Simulation summary

Calculations on tetragonal Mg3 Pd1 Rh2 in P4/mmm with r2SCAN yield a DOS at the Fermi level of 0.35 per eV per atom.